First-principles data

AlH₃(N(CH₃)₃)(ads) on Ru(0001)
functional: detailed balance with unit sticking on RPBE//rev-vdW-DF2
remark: the same calculation in rev-vdW-DF2 missed its lab check on binding energies
log10 of the desorption rate constant in s⁻¹ (200 °C): -14.0
log10 of the desorption rate constant in s⁻¹ (300 °C): -8.5
log10 of the desorption rate constant in s⁻¹ (400 °C): -4.7

F⁻-mediated Si–N bond scission in aqueous solution at a SiH-NH vertex of the Si₄(NH)₆ cage (silicon nitride cluster model, H on the other vertices), extra explicit waters: 3, etchant: 1 M, mechanism: associative
functional: ωB97M-V/C-PCM//B3LYP-D4
remark: this method missed its lab check; in ωB97M-V/SMD it lies below a neighboring minimum, so is no barrier from that side
Gibbs energy of the third transition state relative to the separated reactants (Si-N breaks, 25 °C): 37.4 kJ/mol

gas-phase bond fission of IrCl₂Br yielding IrClBr + Cl
functional: ωB97M-V//ωB97X-D3(BJ)
remark: not checked against measurements
bond dissociation energy at 0 K: 2.41 eV

GaN (wurtzite), Mg content 8.33% and Si content 8.33% of cation sites, zero stress, one Ga₄₀Mg₄Si₄N₄₈ special quasirandom structure (SQS)
functional: DFT (LDA)
remark: not checked against measurements
static permittivity perpendicular to c (at fixed strain): 9.78
static permittivity along c (at fixed strain): 10.81

amorphous In-Zn oxide (In:Zn = 1:2), Zn atom (neighbours O at 1.93, 1.93 and 1.94 Å; H at 1.78 Å; nearest metal Zn at 3.07 Å; 1.78 Å from the defect) at interstitial H (charge 0; as H on metal; nearest metals Zn at 1.8 Å, Zn at 1.8 Å, In at 3.0 Å, In at 3.1 Å and Zn at 3.2 Å)
functional: DFT (r2SCAN)
remark: a learned potential made the glass; the structure isn't a minimum in HSE06; this form is never the stable one in HSE06
net s spin on the atom (in its PAW sphere): -0.007 electrons
net p spin on the atom (in its PAW sphere): 0.016 electrons
net d spin on the atom (in its PAW sphere): 0.046 electrons

bare Cu(111), surface Cu atom (bonded to 9 Cu, and to C of the adsorbate; 0.1 Å above the adsorbate-free surface's top heavy atom; one of 3 alike) beside the adsorbed product of the step Mo(CO)6 → Mo(CO)5* + CO*, coverage 1.14 per nm²
functional: r2SCAN ΔSCF on r2SCAN+rVV10 geometries
remark: its lab check passed, but had no case like this; the product may have lower forms
core-level Cu 2p3/2 binding energy (from the Fermi level, calibrated to one measured line): 933.01 eV
core-level Cu 2p3/2 binding-energy shift (relative to the substrate's own line): 0.20 eV
initial-state part of the Cu 2p3/2 shift (relative to the substrate's own line): 0.25 eV
final-state (screening) part of the Cu 2p3/2 shift (relative to the substrate's own line): -0.05 eV

bare monoclinic HfO2(001), ordered monolayer of the phosphonic acid C2H7O3P (R-PO(OH)2 → RPO3H* + H*, R = ethyl, H* on a surface anion), 2.53 molecules per nm², 2 per cell
functional: rev-vdW-DF2
remark: this kind of calculation missed its lab check; such changes were mostly too negative; protons moved, so the layer isn't quite the equation's product; includes a rearrangement of the surface
change in work function on coating (the step in the vacuum level, with no band bending): -2.21 eV

3C-gallium phosphide, interstitial N, ground-state configuration along the migration path
functional: hybrid DFT (HSE06)
remark: not checked against measurements
relaxation volume (charge -1, Fermi level at the valence band top): 9.9 Å³
relaxation volume (charge -1, Fermi level at the conduction band bottom): 13.1 Å³

gas-phase bond fission of TeOCl₂ yielding TeOCl + Cl
functional: PBE0-D3(BJ)//ωB97X-D3(BJ)
remark: not checked against measurements
bond dissociation energy at 0 K: 2.62 eV

silicon (Si) (P6₃/mmc, No. 194), substitutional Se on the Si site at the I3 (T2) (0001) stacking fault, charge state 0
functional: r2SCAN (VASP)
Bader charge of Se (on the site nearest the fault plane): -0.8 e
shortest Se-Si distance (on the site nearest the fault plane): 2.527 Å
displacement of Se off its site (on the site nearest the fault plane): 0.01 Å
Bader charge of Se (far from the fault): -0.8 e
shortest Se-Si distance (far from the fault): 2.526 Å
displacement of Se off its site (far from the fault): 0.00 Å

H/4H-SiC(0001) at a coverage of one H on every surface Si site, etch step (*C)2SiF2 + HF(g) + H2O(g) → (*C)SiF3 + *CH + H2O(g) (HF breaking the Si-C back bond, with H2O as the proton's relay; once the site has reacted with 1 HF), simulation box with 0.98 nm² in-plane area
functional: RPBE//r2SCAN+rVV10
remark: r2SCAN+rVV10 missed its lab check on barriers; on the hexagonally stacked one of this polytype's two terraces; other bonds change too
reverse barrier (from the adsorbed products): 3.17 eV

hafnon (hafnium silicate), vacancy on the Si sublattice, charge +1, spin 3/2, about Cs symmetry, nucleus: O with 1 O at 1.31 Å and 2 Hf at 2.21 to 2.84 Å, 6.54 Å from the atom with the most spin
functional: r2SCAN on HSE06 geometries
remark: this charge is never the stable one; a lower, rearranged state exists; the state is in doubt; the ground state is unsure; the sign means little, as η is near 1
quadrupole coupling eQVzz/h of ¹⁷O: -14.2 MHz

gas-phase ion-pair dissociation e⁻ + RuCl(CO) → Ru(CO)⁺ + Cl⁻ + e⁻
functional: ωB97M-V//ωB97X-D3(BJ)
remark: not checked against measurements; a ground state's spin is unsure
thermochemical threshold energy at 0 K: 7.38 eV

glassy Ta₂O₅, one H2 molecule, bottleneck geometry for a single cell: centre to nearest atom of the empty glass 1.48 Å, ring composition 5 Ta and 5 O, shortest guest–glass separation H···O 2.12 Å
functional: transition-state theory on r2SCAN+rVV10
remark: not checked against measurements; a learned potential made the glass; uncertain by an order of magnitude or more; a real film may be far more permeable
log10 of the permeability in mol/(m s Pa) (that cell's, dilute gas, 25 °C): -32.3
log10 of the permeability in mol/(m s Pa) (that cell's, dilute gas, 200 °C): -25.2
log10 of the permeability in mol/(m s Pa) (that cell's, dilute gas, 400 °C): -21.6

breaking of the Si-O bond in a cluster model of SiO₂, Si(OH)₂F-OSiH₃, on reaction with F⁻ in the aqueous phase, extra explicit waters: 3, etchant: 1 M, mechanism: associative
functional: LC-ωPBE-D3(BJ)/SMD//B3LYP-D4
remark: this method missed its lab check
Gibbs energy barrier at 25 °C (largest rise from the reactants or any minimum reached first): 72.5 kJ/mol
log10 of the Eyring rate per bond in s⁻¹ (25 °C, 1 mol/L of etchant): 0.1

Si₀.₅Ge₀.₅(100)-(2×1) with its dimer atoms each bearing one H, etch step (*Ge)(*Si)SiF2 + HF(g) → (*Si)SiF3 + *GeH (HF breaking the Si-Ge back bond; once the site has reacted with 1 HF), initial bond lengths of one Si at the site: Si–F 1.60 and 1.60 Å, Si–Si 2.35 Å, Si–Ge 2.38 Å, 1.22 nm² surface cell
functional: r2SCAN+rVV10
remark: one random arrangement of the alloy
Si-F distance at the transition state (a bond that the reaction forms): 1.84 Å
Ge-H distance at the transition state (a bond that the reaction forms): 1.82 Å
F-H distance at the transition state (a bond that the reaction breaks): 1.14 Å
Si-Ge distance at the transition state (a bond that the reaction breaks): 2.82 Å
lower bound on the transition state's imaginary frequency: 741 cm-1